Compound; Space group; System; Functional; Remark; Result
gaseous Zr(CH3N(CH3)NH)Cl3; -; -; ωB97X-D3(BJ); -; μ_tot 6.02 D
amorphous Ga-Zn oxide (Ga:Zn = 1:1); -; "Ga atom (bonded to 4 O; 3.04 Å from the defect) at interstitial H (charge -1; as a hydroxyl; nearest metals Zn at 2.4 Å, Zn at 2.5 Å, Ga at 2.6 Å, Zn at 2.7 Å and Ga at 2.9 Å)"; r2SCAN; "such values missed their lab check; a learned potential made the glass; metals trap two of the electrons"; "⁷¹Ga quadrupole coupling C_Q (eQV_zz/h) 16.5 MHz; electric field gradient asymmetry parameter 0.89"
V_As near the Al₂O₃/InAs(001) interface (In-terminated InAs); -; 8.2 Å into the InAs from interface 2, the lower cation-terminated (001) face of InAs against Al2O3, at a site bonded to 4 In; HSE06; one site in one model; "total spin magnetic moment (q = +2) 1 μ_B; shortest In-In distance across the vacancy in charge state +2 4.45 Å; largest atomic Hirshfeld spin population, on In, charge state +2 0.35 μ_B"
α-quartz SiO2; P3221; interstitial B, net spin 1 μB at charge +2 and 0 μB at charge +1, in a metastable form at charge +2; HISS; "one charge is never the lowest (negative U); such values missed their lab check"; "reorganisation energy λ for q = +2, starting at the q = +1 equilibrium geometry 2.03 eV; Huang–Rhys factor S for relaxation in charge state +2 from the geometry of charge state +1 59; effective vibrational quantum ħΩ at charge +2 along the generalized coordinate Q between charge states +2 and +1 30 meV; reorganisation energy λ for q = +1, starting at the q = +2 equilibrium geometry 2.56 eV; Huang–Rhys factor S for relaxation in charge state +1 from the geometry of charge state +2 59; effective vibrational quantum ħΩ at charge +1 along the generalized coordinate Q between charge states +2 and +1 40 meV"
Zn at the coincidence boundary between Rh (111) and TiN (001); -; A = 1.00 nm² per solute, coincidence lattice of 16:11 surface meshes, azimuthal rotation 4.3°, TiN strained by 2.4% and -0.8%; RPBE; "the same calculation in r2SCAN missed its lab check; an idealized interface, with no sites tried inside the TiN"; ΔW_sep per solute atom (Rice-Wang), solute on the TiN fracture surface, negative for embrittlement 1.41 eV
complex of Se_S and an adjacent in-plane V_S in a free-standing 2H-phase WS₂ monolayer; -; -; HSE06; not checked against measurements; E_form of the neutral defect relative to elemental solid Se and α-S 3.44 eV
clean (110) surface of In₀.₅Ga₀.₅As; -; C atom (bonded to H, O and 2 C) of intact adsorbed iPrOH, adsorbed at an areal density of 0.69/nm²; r2SCAN ΔSCF on r2SCAN+rVV10 geometries; "not checked against measurements; the alloy is an ordered stand-in"; "C 1s CLS vs. gaseous iPrOH (C bonded to H, O and 2 C) -0.39 eV; initial-state part of the C 1s shift (relative to C bonded to H, O and 2 C in gaseous iPrOH) 1.33 eV; final-state (screening) part of the C 1s shift (relative to C bonded to H, O and 2 C in gaseous iPrOH) -1.72 eV"
amorphous multicomponent oxide with In, Ga and Zn cations in a mole ratio of 2:3:1; -; "O atom (of a hydroxyl; neighbours Ga at 1.89 Å (which has 4 O), Ga at 2.11 Å (5 O); H at 0.971 Å; 0.97 Å from the defect) at interstitial H (charge +1; as a hydroxyl; nearest metals Ga at 2.4 Å, Ga at 2.5 Å, Ga at 3.2 Å, Ga at 3.2 Å and In at 3.5 Å), broadened by 1 eV, energy scale aligned to the experimental peak of ZnO"; r2SCAN with a full core hole; "not checked against measurements; a learned potential made the glass; includes a lasting rearrangement of the glass"; σ_peak of the O K-edge absorption (single peak) 1.92 Mb
Li at the Mo Σ3 (111) symmetric tilt GB with [11̄0] tilt axis (bcc); -; one impurity atom per 0.69 nm²; RPBE; only its sign in r2SCAN was checked against measurements; solute-induced change in the work of separation per solute atom in the Rice-Wang model, lowest-energy site on either fracture surface (negative = embrittling) -1.46 eV
clean (100) surface of MgO; -; reaction MgCl2(NMe3)* + NMe3(g) → MgCl2(NMe3)2* at a top Mg atom (originally bonded to 5 O), in-plane supercell area: 1.41 nm2; ωB97M-V//r2SCAN+rVV10; "not checked against measurements; a state may be metastable"; reaction energy of ligand uptake -0.47 eV
one V atom on free-standing monolayer 1H-WS2 with O in place of one S of the upper face; -; -; rev-vdW-DF2 on r2SCAN+rVV10 geometries; "not checked against measurements; assumes that the spin changes freely"; "through-layer migration barrier for an atom landing on the upper face, relative to its landing site 3.07 eV; activation energy for passing through the sheet from below, starting from the landing site 2.95 eV"
amorphous SiOₓ with x = 1.5 (modelled as Si44O66); -; one HF molecule, at one cell's bottleneck, in a ring of 7 Si and 5 O atoms, centred 2.05 Å from the nearest atom of the undisturbed glass, closest contact H to O 1.43 Å, at the transition state; r2SCAN+rVV10; the glass is a bond-switching model; "largest harmonic wavenumber of the guest species with the host immobilized 3070 cm-1; rigid-host harmonic frequency ω of guest mode 2 (in descending order of frequency) 1020 cm-1; 3rd highest harmonic vibrational wavenumber of the guest in the rigid glass 730 cm-1; harmonic vibrational frequency of the guest's 4th highest mode with the glass atoms frozen 360 cm-1; harmonic vibrational frequency of the guest's 5th highest mode with the glass atoms frozen 210 cm-1"
gaseous RuMe(CO); -; name: carbonyl(methyl)ruthenium; binary-encounter-Bethe (BEB) theory on G0W0 levels//ωB97X-D3(BJ); not checked against measurements; "Maxwellian EII rate coefficient at kT_e = 2 eV 9.6e-16 m³/s; Maxwellian EII rate coefficient at kT_e = 3 eV 5.5e-15 m³/s; Maxwellian EII rate coefficient at kT_e = 5 eV 2.7e-14 m³/s; Maxwellian EII rate coefficient at kT_e = 10 eV 1.2e-13 m³/s"
amorphous multicomponent oxide with In, Ga and Zn cations in a mole ratio of 2:2:1; -; "Zn atom (bonded to 4 O; 2.98 Å from the defect) at interstitial H (charge +1; as a hydroxyl; nearest metals In at 2.7 Å, Zn at 2.9 Å, In at 3.0 Å, Zn at 3.0 Å and In at 3.0 Å)"; LAK on r2SCAN geometries; "such values missed their lab check; a learned potential made the glass; includes a lasting rearrangement of the glass; the sign means little, as η is near 1"; ⁶⁷Zn quadrupolar coupling constant C_Q 24.0 MHz
Cl-doped ZnTe (F-43m, 5.6×10²⁰ cm⁻³, 3.12% of Te sites substituted); -; neutral dopants in a periodic supercell, lattice constants fixed at the undoped r2SCAN+rVV10 values, without SOC; TASK on r2SCAN geometries; not checked against measurements; "change in VBM energy due to doping, with the host atom cores as reference -0.086 eV; spectral weight PKm(k) of the valence band edge state 95 %; VBM weight on Cl 0.4 %; CBM energy of the doped crystal relative to the pristine CBM, after alignment at the host cores -0.361 eV; spectral weight PKm(k) of the conduction band edge state 58 %; Cl contribution to the conduction band minimum 4.0 %"
Ga_Si near the Si₃N₄/GaN polar-face interfaces; -; interface 1, GaN (0001) (Ga face)/amorphous Si₃N₄, d = 4.0 Å into the Si₃N₄, site bonded to 4 N atoms; r2SCAN; "one site in one model; one charge is only metastable; the glass itself may hold the carrier; its rebonding leaves an atom further out short of a bond; involves a charge at which the stack's own anions bond to each other; the same calculation in HSE06 missed its lab check"; thermodynamic charge transition level ε(+1/-1) referenced to the GaN valence band maximum 0.39 eV